gaseous MoF5(hmds), name: (bis(trimethylsilyl)amido)pentafluoromolybdenum by ωB97M-V//ωB97X-D3(BJ) -> Mo 4d share of the extra electron's orbital in the relaxed anion 67 %, F 2p share of the extra electron's orbital in the relaxed anion 23 %, share of the extra electron's orbital in the relaxed anion that lies outside the free atoms' occupied shells 6 %, root-mean-square radius of the extra electron's orbital in the relaxed anion 1.4 Å
bare GaN(10-10) surface, band of the antisymmetric Ga-N stretch of N bonded to three Ga and Hf (mixed with the skeletal bend at Ga bonded to four N; the 3rd highest in wavenumber of 3 such; 3 modes per cell) at the reacting site after the step Hf(NMe2)4 → Hf(NMe2)3* + NMe2*, 1.0 nm² cell by r²SCAN+rVV10 (remark: the product may have lower forms) -> mean length of the stretching bonds 2.036 Å, Cartesian force constant between the bond's two atoms (along the bond) 3.6 eV/Å², share of the named motion in the band 26 %
gas-phase ligand-exchange reaction NiCl<sub>2</sub> + SiH(CH<sub>3</sub>)<sub>3</sub> → NiHCl + SiCl(CH<sub>3</sub>)<sub>3</sub> by ωB97X-D3(BJ) -> activation entropy at 298 K and 1 bar (from separated reactants, triplet path) -146.5 J/(mol K), zero-point contribution to the activation enthalpy (from separated reactants, triplet path) 1.4 kJ/mol
gas-phase dissociation AlCl2(hmds) → AlCl(hmds) + Cl, hmds: bis(trimethylsilyl)amido by r²SCAN-D4//ωB97X-D3(BJ) (remark: not checked against measurements) -> bond dissociation energy at 0 K 5.06 eV
α-cristobalite SiO2(101) with 4.9 single silanols per nm², band of the O-H stretch of OH bonded to Si (one mode per cell) at the reacting site after the step O-SiMe3* + AlCl3 → O-AlCl2* + SiMe3Cl (earlier: SiMe3(NMe2) binds at O-H and loses NMe2 as HNMe2), 1.6 nm² cell by r²SCAN+rVV10 (remark: such values missed their lab check in r2SCAN+rVV10; the product may have lower forms) -> harmonic wavenumber 3798 cm-1, anharmonic wavenumber (Morse estimate) 3610 cm-1, harmonic wavenumber with D in place of H 2766 cm-1
4L GaS (AbbA/BccB/CbbC/BaaB), sites lettered from the bottom, anions in capitals by optB86b-vdW (remark: not checked against measurements) -> valence band maximum relative to the vacuum above -5.916 eV, conduction band minimum relative to the vacuum above -4.118 eV
addition channel of the gas-phase OsO<sub>4</sub> + SiH<sub>2</sub>Cl<sub>2</sub> reaction leading to OsO<sub>3</sub>(SiH<sub>2</sub>ClO)Cl by transition-state theory with Eckart tunneling on ωB97M-V//ωB97X-D3(BJ) (remark: not checked against measurements; may be far slower at low pressure) -> log10 of the rate constant in cm³ molecule⁻¹ s⁻¹ (100 °C, high-pressure limit) -29.8, log10 of the rate constant in cm³ molecule⁻¹ s⁻¹ (200 °C, high-pressure limit) -26.5, log10 of the rate constant in cm³ molecule⁻¹ s⁻¹ (300 °C, high-pressure limit) -24.3, log10 of the rate constant in cm³ molecule⁻¹ s⁻¹ (400 °C, high-pressure limit) -22.7
the reaction Mo(CH2CHCHCH2)3* → Mo(CH2CHCHCH2)2(CH2CHCCH2)* + H* on Mo(110) precovered with 1.7 CH2CHCHCH2 per nm², 1.75 nm² cell by harmonic transition-state theory on r²SCAN+rVV10//rev-vdW-DF2 (remark: the same calculation in rev-vdW-DF2 missed its lab check on clean surfaces' barriers; may be too fast, as any rise to the separated fragments isn't counted) -> log10 of the forward rate constant in s⁻¹ (200 °C) 6.3, log10 of the forward rate constant in s⁻¹ (300 °C) 7.5, log10 of the forward rate constant in s⁻¹ (400 °C) 8.3
unsupported w-AlN(10-10) film (P6_3mc, 6 cation layers), 3×2 cell, bare, doped with 1 La for Al per 92 Å² cell, dopants in the second cation layer by r²SCAN on r²SCAN+rVV10 geometries (remark: not checked against measurements) -> solution energy (taking up rock-salt LaN and giving off wurtzite AlN) 2.171 eV per La, change on doping in the vacuum-level step (face near the dopants minus far face) -0.68 eV
H-covered Si(110) with one adatom bound to each topmost Si, etch step (*Si)(*SiH)2Si• + Br2(g) → (*Si)(*SiH)2SiBr + Br(g) (the dangling bond taking Br from Br2), 1.25 nm² cell by r²SCAN+rVV10 (remark: its k-points omit Γ, so the gap may be too wide) -> highest occupied level of the slab (before the step, relative to vacuum) -5.07 eV, lowest unoccupied level of the slab (before the step, relative to vacuum) -3.87 eV, highest occupied level of the slab (after the step, with any gaseous product gone, relative to vacuum) -5.47 eV, lowest unoccupied level of the slab (after the step, with any gaseous product gone, relative to vacuum) -3.39 eV
amorphous HfO2 with 6.7 OH per nm², Cl atom (bonded to Nb, and to Hf of the surface) of intact adsorbed NbCl5, coverage 0.84 per nm² by r²SCAN ΔSCF on r²SCAN+rVV10 geometries (remark: its lab check passed, but had no case like this; one small patch, and a learned potential made the glass; a bond of the surface opens) -> core-level Cl 2p3/2 binding energy (from the vacuum level of the adsorbate-free surface, calibrated to one measured line) 203.17 eV
(-111)-oriented monoclinic ZrO<sub>2</sub> after surface hydroxylation (4.5 × 10¹⁴ OH/cm² in bridging sites), C atom (in C6H6N; bonded to H and 2 C, and to Zr of the surface) of the adsorbed product of the step OH* + aniline → NHPh* + H2O, coverage 0.75 per nm² by r²SCAN ΔSCF on r²SCAN+rVV10 geometries (remark: not checked against measurements; the product may have lower forms) -> core-level C 1s binding-energy shift (relative to C bonded to H and 2 C in gaseous aniline, C-C 1.39 to 1.40 Å) -1.40 eV, initial-state part of the C 1s shift (relative to C bonded to H and 2 C in gaseous aniline, C-C 1.39 to 1.40 Å) -0.05 eV, final-state (screening) part of the C 1s shift (relative to C bonded to H and 2 C in gaseous aniline, C-C 1.39 to 1.40 Å) -1.35 eV
vacancy of Mo beside O on Te's site in free-standing monolayer 2H-MoTe2 by HSE06 hybrid DFT (remark: not checked against measurements) -> binding energy (positive if they attract) (between neutral defects) 0.28 eV
a regular Si-O bond near the interface of Si4O5N2 on Si(001), 1.4 Å into the amorphous Si4O5N2 from interface 1, total charge 0, reaction: among the atoms of Si-O + H2O, a step that breaks O-H and forms Si-O and O-H by r²SCAN+rVV10 + transition-state theory with a kT/h prefactor (remark: one path at one site in one model; a more direct path may be much lower; not checked against measurements) -> log10 of the zero-point-corrected forward rate per second (at 125 °C) -10.0, log10 of the zero-point-corrected forward rate per second (at 400 °C) -0.4, log10 of the zero-point-corrected reverse rate per second (at 125 °C) 1.3, log10 of the zero-point-corrected reverse rate per second (at 400 °C) 6.3
amorphous In-Ga oxide (In:Ga = 2:1), O atom (bonded to 2 In and 1 Ga; 2.57 Å from the defect) at interstitial H (charge +1; as a hydroxyl; nearest metals Ga at 2.4 Å, In at 2.6 Å, Ga at 2.9 Å, In at 2.9 Å and In at 3.1 Å) by r2SCAN meta-GGA (remark: not checked against measurements; a learned potential made the glass; without the cell's charged background, about 0.2 eV higher per unit of positive charge; with the core hole its sign may differ) -> initial-state O 1s binding-energy shift (relative to its element's mean in the defect-free film) -0.37 eV, initial-state O 1s binding-energy shift (relative to the same atom without the defect) 0.12 eV
RuCp2 adsorbed on TiN(111), with a full layer of F in the places of the next N, coverage 1.08 per nm², intact by r²SCAN+rVV10 (remark: not checked against measurements; an idealized termination) -> adsorption energy (negative if bound) -0.47 eV